Within DFT (PBE), a neutral In-on-Ga antisite in GaInSb2 [P3m1] (36-atom cell, from the pure elements) (remark: doubtful: it includes the strain energy of another functional's geometry) is found to have a defect formation energy of 0.34 eV.
Within DFT (PBEsol), a neutral Al vacancy in MoAl12 [Im-3] (26-atom cell, Mo-rich) is found to have a defect formation energy of 1.65 eV.
Within rev-vdW-DF2, a Vac_Te⁰ center in alpha-molybdenum(IV) telluride (24-atom supercell, Mo-rich conditions) is found to have a defect formation energy of 2.50 eV.
A Vac_Se⁰ center (next to 2 Bi and 4 Sb) in triclinic Bi2Sb2Se3Te3 [P1] (30-atom simulation cell, with respect to the elemental phases) was studied in PBE+D3(BJ), where its defect formation energy equals 1.94 eV.
Within DFT (r2SCAN), a neutral Ge vacancy (next to 2 Ge and 2 Sn) in Si3Ge2Sn [Imm2] (30-atom cell, from the pure elements) (remark: doubtful: it includes the strain energy of another functional's geometry) is found to have a defect formation energy of 2.13 eV.
Within PET-OMAD-S (machine-learned potential), a neutral P-on-Ni antisite (11-fold site) in Ni2P [P31m] (27-atom cell, P-rich) is found to have a defect formation energy of 1.46 eV.
A Te_i⁰ center in monoclinic Sn2Hf2S7Te [Cm] (24-atom simulation cell, with respect to the elemental phases) was studied in DFT (r2SCAN), where its defect formation energy equals 1.61 eV.
A Vac_Ta⁰ center (4-fold site) in orthorhombic Ta5Ge3 [Fmmm] (32-atom supercell, Ta-rich conditions) was studied in AM05 (remark: doubtful: it includes the strain energy of another functional's geometry), where its defect formation energy equals 1.83 eV.
A Vac_Nb⁰ center (next to 3 S and 3 Se) in trigonal ordered NbS0.5Se1.5 [P3m1] (24-atom simulation cell, with respect to the elemental phases) was studied in MACE-MPA-0 (machine-learned potential) (remark: doubtful: it includes the strain energy of another functional's geometry), where its defect formation energy equals 4.69 eV.
Within LAK, a W_Nb⁰ center in tetragonal W3Nb2 [I4/mmm] (25-atom supercell, W-rich conditions) (remark: doubtful: it includes the strain energy of another functional's geometry) is found to have a defect formation energy of -0.18 eV.
A S_Se⁰ center in orthorhombic ordered WS1.5Se0.5 [Pmm2] (24-atom simulation cell, with respect to the elemental phases) was studied in PBE+D3(BJ), where its defect formation energy equals -0.62 eV.
Within DFT (PBEsol), a Vac_Ti⁰ center in orthorhombic titanium monosilicide [Cmmm] (32-atom supercell, Ti-rich conditions) is found to have a defect formation energy of 1.73 eV.